First-principles data

compound	symmetry	functional	highest spin magnetic moment among all atomic sites [μB]
Ni₂Cu₂N	P4/mmm, #123	DFT (PBEsol)	0.226